r²SCAN run on CHf2Sc2Sn2 in I4/mmm, No. 139 finished: unscreened Drude ħω_p = 2.59 eV, lowest principal unscreened plasma frequency = 2.35 eV, lowest plasmon energy ħω_pl = 16.24 eV, solar absorptance at zero transmittance = 52 %, visible light transmission (VLT) through a 10 nm film = 25 %, bandwidth of hyperbolic dispersion = 0.00 eV